First-principles data

At the AM05 level, the (010) facet of monoclinic ZnCa₃Sr (Cm, #8) (4.1 Å thick) (remark: doubtful: it includes the strain energy of another functional's geometry) shows a specific surface energy of 0.74 J/m2.